Calculated properties

formula	system	theory	remark	result
bixbyite In₂O₃	F interstitial defect	DD-RSH-CAM	a lower state may be missing; the host's gap may be too wide; this method missed its lab check	transition level above valence band (0/-1) 1.95 eV; transition level below conduction band (0/-1) 1.72 eV
Pt_4 cluster adsorbed on a freestanding MoS₂ monolayer with a top-side S vacancy concentration of 1/16	lowest form found, unreacted with the surface	rev-vdW-DF2	the same calculation in r2SCAN+rVV10 missed its lab check	energy per atom relative to the bulk metal 1.34 eV
Si(001) channel with La-doped HfO₂/SiO₂ as gate dielectric	Si dangling bond (backed by two Si and one O) (charge 0; spin moment 1 μB; 0.5 Å into the Si from the Si/SiO2 interface at the channel's upper face; nearest its centre are Si at 0.0 Å, O at 1.7 Å and Si at 2.3 Å) in a stack	PBEsol on HSE06 geometries	atoms' shifts narrowly missed their lab check; one small model of the interface	initial-state Si 2p binding-energy shift caused by the defect (one atom 3.7 Å from the defect's centre) 0.01 eV; initial-state O 1s binding-energy shift caused by the defect (one atom 3.8 Å from the defect's centre) -0.01 eV; initial-state Si 2p binding-energy shift caused by the defect (one atom 3.8 Å from the defect's centre) -0.01 eV; initial-state Si 2p binding-energy shift caused by the defect (mean over 3 atoms 3.9 Å from the defect's centre) 0.00 eV; initial-state O 1s binding-energy shift caused by the defect (one atom 4.0 Å from the defect's centre) 0.00 eV; initial-state O 1s binding-energy shift caused by the defect (one atom 4.1 Å from the defect's centre) -0.01 eV
amorphous InGaZnO4	O atom (neighbours Ga at 1.93 Å (which has 6 O), Zn at 1.94 Å (5 O), In at 2.07 Å (5 O)), defect-free, quenched sample 5, 1 eV broadening, energy scale calibrated to ZnO's measured peak	LAK with a full core hole on r²SCAN geometries	such values missed their lab check; a learned potential made the glass	onset of the O K-edge absorption (where the cross-section reaches 0.25 Mb) 531.53 eV; centroid of the O K-edge absorption (over 528 to 548 eV) 538.66 eV; peak energy of the O K-edge absorption (1st of 3 peaks) 534.4 eV; peak energy of the O K-edge absorption (2nd of 3 peaks) 540.6 eV; peak energy of the O K-edge absorption (3rd of 3 peaks) 546.3 eV